Computed values

compound; space group; system; theory; result
Mg2SiO4 (magnesium orthosilicate); P-3m1, #164; Cl_O (site 2 of 2), 1/24 substitution; GGA-PBEsol; ΔE_sub 5.36 eV
PtCuAl4(11-20) slab; R-3m, #166; 8.2 Å thick film; GGA-PBEsol; surface energy 1.49 J/m²
half-Heusler MgCuSb; -; -; GGA-PBEsol; density of states within about 0.4 eV of the Fermi energy 0.141 states/eV per atom
W2MoSi6; C222, #21; neutral Si_Mo, simulation box of 36 atoms; GGA-PBEsol; "mean outward NN displacement Δr around the defect -0.011 Å; greatest distance moved by any host atom 0.047 Å"
SnGe7Si2; Cm; neutral Ge-on-Sn antisite, 40-atom cell; GGA-PBEsol; density of states within about 0.4 eV of the Fermi energy 0.062 states/eV per atom
Mo2SSe2Te; P3m1; neutral Mo-on-S antisite, 24-atom cell; r²SCAN; "M_tot per cell 2 Bohr magnetons; highest spin moment of any atom 1.943 Bohr magnetons"
TiNiSi4; R-3m, #166; -; SevenNet-l3i5 (machine-learned potential); minimum optical phonon frequency ω_min at the Γ point (imaginary modes negative) 137.8 1/cm
Sb3GaSe3STe2; Cm, #8; -; r²SCAN+D3(BJ); computed bandgap 0.49 eV